Computed values

| compound | space group | functional | V/N [Å³/atom] |
|---|---|---|---|
| SiB12C2 | Cm | r2SCAN | 7.6 |